Ni3In2Bi (No. 194) | DFT-LDA | D(E) averaged from about 0.4 eV below to about 0.4 eV above EF 0.542 states/eV per atom